DFT results

Sn2Si2Ge3C (Cmm2) | MS2 (remark: doubtful: it includes the strain energy of another functional's geometry) | energy of mixing from Sn2Si5C and Sn2Ge5C in the Cmm2 structure -25.60 meV/atom
Sn2Si4GeC (Cmm2) | HSE06 (remark: doubtful: it includes the strain energy of another functional's geometry) | energy of mixing from Sn2Si5C and Sn2Ge5C in the Cmm2 structure -8.354 meV/atom